[PBEsol on r2SCAN geometries] TiAlN2 (I41/amd), substitutional Ni on the N site (NiN), ordered alloy (remark: not checked against measurements): solution energy of Ni relative to bulk Ni and N2 = 6.81 eV
[DFT-r2SCAN] titanium (P63/mmc), O at a vacancy trap site, oxygen uptake from H2O with H2 evolution, at a site bordered by 5 Ti, counting the cost of creating the vacancy (remark: not checked against measurements; a site further from the vacancy may bind it more): heat of solution without zero-point correction = -1.21 eV, solution energy E_sol including zero-point energy = -1.43 eV